K2BiCPO7 (space group P2_1/m), uniaxial strain ε = +1.5% along [100]
functional: optB88-vdW
electron effective mass: 1.07 mₑ

BN (boron nitride) (space group Fmm2)
functional: rev-vdW-DF2
electron effective mass: 0.48 mₑ

NaLi2F3 (space group P2_1/m)
functional: PW91
electron effective mass: 0.74 mₑ

Pb2ZrTiO6 (PZT 50/50) (space group P4/mmm), at a pressure of 3 GPa
functional: PBE
remark: doubtful
electron effective mass: 0.74 mₑ

WSeTe (space group P6_3mc), +2% uniaxial deformation along [11-20], cell otherwise fixed
functional: LDA
remark: doubtful
electron effective mass: 0.45 mₑ

Al4P3As (space group Amm2)
functional: WC
electron effective mass: 0.30 mₑ

La2BiAlO6 (space group Fm-3m)
functional: r2SCAN
electron effective mass: 0.87 mₑ

SiGe5N8 (space group Pm), -0.8% biaxial strain in the (001) plane
functional: PBE
electron effective mass: 0.28 mₑ

Cd2ZnS2Se (space group P3m1)
functional: LDA
electron effective mass: 0.08 mₑ

PHF2 (space group P212121), -2.25% biaxial strain in the (001) plane
functional: r²SCAN+D3(BJ)
remark: doubtful
electron effective mass: 0.71 mₑ

double perovskite Cs2CuBiCl6 (space group Fm-3m), at 4 GPa
functional: optB88-vdW
electron effective mass: 0.39 mₑ

ScYAl2O6 (space group P-3m1)
functional: PBEsol
electron effective mass: 0.42 mₑ